DFT results

Co3GeSi2 (#191)
functional: r2SCAN meta-GGA
remark: metallic, and in good metals electrons carry most of the heat
B/G: 1.58
longitudinal wave velocity: 7.37 km/s
speed of sound (transverse waves): 4.32 km/s
mean sound speed: 4.79 km/s
T_Debye: 613 K
κ_min: 1.6 W/mK

Mg2FeH6 (#225)
functional: HSE06 hybrid DFT
calculated band gap: 4.25 eV

SrRh(PO4)2 (#12)
functional: r2SCAN shifted to the HSE06 gap
calculated optical absorption onset relative to E_g: 0.00 eV
threshold energy for direct absorption of 10 per micrometer: 2.19 eV
α_dir(589 nm): 4.8 per μm
ideal solar cell efficiency η (thickness L = 0.5 μm, direct absorption): 28.9 %

Sc2CrMn3 (#5)
functional: r2SCAN meta-GGA
magnetic moment per atom: 0.00 Bohr magnetons per atom

Rb3Tl4Cl8 (C2/m)
functional: HSE06 hybrid DFT
calculated min. direct gap: 1.02 eV
calculated band gap in the presence of spin-orbit coupling: 0.95 eV

KGd(BH4)4 (#14)
functional: r2SCAN meta-GGA
effective valence band density of states (300 K): 3.4e+19 per cm³
separation of the two highest valence bands in the VBM spin channel: 0.06 eV
energy distance to the opposite-spin VBM: 0.21 eV

C14H10N6O4Zn (Cc)
functional: r2SCAN+rVV10
average QTAIM atomic volume of Zn: 9.1 Å3
average QTAIM atomic volume of C: 10.4 Å3
average QTAIM atomic volume of O: 15.8 Å3
average QTAIM atomic volume of N: 12.6 Å3
average QTAIM atomic volume of H: 5.6 Å3

Cs2Ga2Sb2O7 (#164)
functional: r2SCAN meta-GGA
E_g (r2SCAN, no SOC): 3.93 eV

Sr2ZnNbO6 (#14)
functional: HSE06 hybrid DFT
calculated band gap: 0.00 eV

Fe2Rh5Ir (#139)
functional: r2SCAN meta-GGA
largest sphere-integrated spin magnetisation: 3.33 μB
altermagnetic stabilisation energy, min E_other − min E_AM: -252 meV per magnetic atom

ScIn2Al (#123)
functional: r2SCAN meta-GGA
magnitude of e²qQ/h at the In site: 190 MHz
highest NQR transition frequency for In: 31.5 MHz
main component V_zz of the EFG tensor at Al: 2.06 ×10²¹ V/m²
EFG asymmetry parameter η at the Al site: 0.00
magnitude of e²qQ/h at the Al site: 7.32 MHz
highest NQR transition frequency for Al: 2.20 MHz

Ir5ZnGa4 (P4/mmm)
functional: r2SCAN meta-GGA
DOS(E_F) (with SOC): 0.14 per eV per atom

SrAlO(BO3) (#56)
functional: r2SCAN meta-GGA
elastic shear modulus: 23.1 GPa
Young's modulus: 62.5 GPa
negative ratio of transverse to axial strain: 0.36
calculated density: 3.42 g cm⁻³
K: 70.7 GPa
universal elastic anisotropy index: 1.3

La2CoCrO6 (R-3)
functional: HSE06 hybrid DFT
highest Cr on-site moment magnitude within atom-centered spheres: 2.41 μB

ScMgPd2Al2 (P-3m1)
functional: r2SCAN meta-GGA
average Sc Bader charge: 1.55 e
average Mg Bader charge: 1.58 e
average Pd Bader charge: -2.61 e
average Al Bader charge: 1.04 e

Ba2Ag6ZnSn (R-3m)
functional: r2SCAN meta-GGA
ħω_p (intraband, unscreened): 3.14 eV
minimum unscreened plasma energy over polarizations: 3.05 eV
lowest plasmon frequency: 8.09 eV
negative of the ratio of the real to the imaginary part of the permittivity at 633 nm: 0.45
α_s (opaque sample): 39 %
visible transmittance T_vis at a film thickness of 10 nm: 33 %